DFT results

We ran RPBE//r2SCAN+rVV10 on the reaction O-H* + Y(EtCp)3 → O-Y(EtCp)2* + EtCpH (first ligand exchange) on hydroxylated bixbyite Y2O3(111), with 3.1 bridging OH per nm² (1.94 nm² cell) (remark: r2SCAN+rVV10 missed its lab check on barriers) and found that its transition-state energy relative to the separated reactants is 1.61 eV and its backward barrier from the adsorbed products is 0.76 eV.

We ran HSE06 hybrid DFT on substitutional Mn on the Al site in rhombohedral LAO (in its lowest form at each charge) (remark: rough, as the host's stress is far from linear; not checked against measurements) and found that its relaxation volume ΔV_rel of the 0 charge state is 6.2 Å3.

We ran HSE06 on r2SCAN geometries on an O atom (bonded to 2 In and 2 Zn; 3.75 Å from the defect) at an O vacancy with one H 4.4 Å away (charge -1; as H on metal; the missing O was bonded to 3 In; the metals nearest to the vacant site are In at 1.5 Å, In at 2.2 Å, Ga at 2.5 Å, In at 2.7 Å and In at 3.5 Å) in amorphous In-Ga-Zn-O (In:Ga:Zn = 3:1:2) (remark: such values missed their lab check; a learned potential made the glass; it may ionize in a larger cell; metals trap two of the electrons, and in HSE06 such forms are almost never as stable as charge +1; includes a lasting rearrangement of the glass) and found that its ¹⁷O quadrupole coupling C_Q (eQV_zz/h) is -0.91 MHz.

We ran r2SCAN+rVV10 on a C atom (in a molecule with no bond to the surface; bonded to 3 H and C; one of 6 alike) of intact adsorbed W(NtBu)2(NMe2)2 on (0001)-oriented α-Al2O3 with its surface hydroxylated to 15.3 bridging OH per nm² (coverage 0.73 per nm²) and found that its d_min(C–H) is 1.09 angstrom, its longest C-H bond distance is 1.10 angstrom, its d(C–C) is 1.54 angstrom and its height relative to the topmost heavy atom of the surface before adsorption is 3.2 angstrom.

We ran PBEsol ΔSCF on r2SCAN geometries on Zn on Ga's site next to interstitial Be in wurtzite GaN (P63mc) (charge +1, atom: Zn with 4 N at 1.91 to 2.16 Å and 1 Be at 2.23 Å, part of the defect) (remark: such values missed their lab check, which had only other elements) and found that its Zn 2p BE shift referenced to the zinc-on-gallium defect with charge -1 is 1.52 eV.

We ran r2SCAN ΔSCF on r2SCAN+rVV10 geometries on a surface Si atom (bonded to F and 3 O, and to N of the adsorbate; 1.4 Å below the adsorbate-free surface's top heavy atom) beside intact adsorbed NH3 on a-SiO2 (4.1 F/nm²) (coverage 0.69 per nm²) (remark: its lab check passed, but had no case like this; one small patch, and a learned potential made the glass; the surface is metastable, as it has a lower form) and found that its binding energy E_b of the silicon 2p3/2 level with respect to the vacuum level of the surface without adsorbates (calibrated to one measured line) is 109.68 eV, its XPS chemical shift of Si 2p3/2 from the substrate component is 0.17 eV, its ΔBE_initial(Si 2p3/2) vs. substrate peak is 0.12 eV and its final-state (screening) contribution to the Si 2p3/2 binding energy shift from the substrate line is 0.05 eV.

We ran r2SCAN+rVV10 on an isolated Pd atom on pristine Pnma-NiSi(010) (b < a, c) (remark: this method missed its lab check on metal adatoms; the thin slab distorts; the surface is metastable, as it has a lower form) and found that its E_ad, free-atom reference (negative for exothermic adsorption) is -5.341 eV.

When Zn and Ti co-doped wurtzite AlN (8.33% and 8.33% of cation sites, respectively) ((0001) film at 0% biaxial strain, one quasi-random Al40Zn4Ti4N48 cell, lowest unconstrained path found for polarization reversal in 48 formula units) is calculated with HSE06 on r2SCAN+rVV10 geometries (remark: not checked against measurements), the ferroelectric switching barrier is 78.0 meV per formula unit.